First-principles data

crystal & space group & system & functional & remark & result \\
\hline
bcc Ta & - & F_i migration, path: the lowest for long-range travel & RPBE & the same calculation in PBEsol missed its lab check & migration volume (positive if pressure raises the barrier) 1.5 Å^3; strain derivative of the migration barrier for biaxial strain in the (110) plane (tensile positive), minimum over orientations -24 meV/%; rate of change of the diffusion barrier with equibiaxial tensile strain in the (110) plane, highest value over orientations -4 meV/%; (∂Em/∂ε)_min over orientations, uniaxial stress along [100], tension positive -13 meV/%; max. dE_m/dε over orientations (uniaxial stress ∥ [100], tensile ε > 0) 14 meV/% \\
COS on the bare (101) surface of anatase TiO2 & - & molecular adsorption, coverage 0.86 nm⁻² & r²SCAN+rVV10 & - & shortest adsorbate–surface O–Ti distance 2.42 Å; largest change in d(S–C) from the free to the adsorbed molecule -0.013 Å; largest change in d(C–O) from the free to the adsorbed molecule 0.008 Å \\
Li2RhIn & #216 & r2SCAN-relaxed structure & LAK & - & product of bulk resistivity and electron mean free path, ρ₀λ, for constant mean free path 10.5 ×10⁻¹⁶ Ω m² \\
electron-attachment-induced NC4H8 loss from gas-phase InCl2(NC4H8) giving InCl2⁻ & - & ligand: pyrrolidino & PBE0-D3(BJ)//ωB97X-D3(BJ) & not checked against measurements & thermochemical threshold at 0 K -1.07 eV \\
Nb in place of one Sc atom 2.6 Å below the Al/Sc-terminated Al3Sc(111) surface & - & - & rev-vdW-DF2 & - & Nb height above the topmost atoms of the clean surface -2.73 Å; displacement Δr of Nb from its nominal lattice site 0.14 Å; Nb–Al nearest-neighbour distance 2.76 Å; QTAIM charge of Nb -0.29 e; maximum atomic displacement d_max in the host 0.09 Å \\
reaction GeCl3(g) → GeCl2(g) + Cl(g) & - & - & PBE0-D3(BJ)//ωB97X-D3(BJ) & not checked against measurements & bond dissociation energy at 0 K 2.03 eV \\
clean (110) facet of Mo & - & reaction [C4H9S]* + SiH3(NiPr2) → NiPr2* + [C4H9S]SiH3 (SiH3(NiPr2) = (diisopropylamino)silane) at a full inhibitor layer of butanethiol (bound by BuSH → C4H9S* + ½ H2; 5.9 per nm²), supercell area of 1.54 nm² & r²SCAN+rVV10 & not checked against measurements; from a constrained structure, not a true saddle & apparent activation energy relative to the separated reactants 7.01 eV; surface reaction barrier starting from the adsorbed state 7.42 eV \\
Al(CH3CH(CH2)CH3)Br* → AlBr* + CH3CH(CH2)CH3* on the Al-terminated Al3Ti(110) surface & - & - & harmonic transition-state theory on rev-vdW-DF2 & this method missed its lab check on barriers & log10 of the forward rate constant in s⁻¹ at 200 °C 7.8; log10 of the forward rate constant in s⁻¹ at 300 °C 8.6; log10 of the forward rate constant in s⁻¹ at 400 °C 9.1; log10 of the backward rate constant in site⁻¹ s⁻¹ at 300 °C and unit coverages 12.7 \\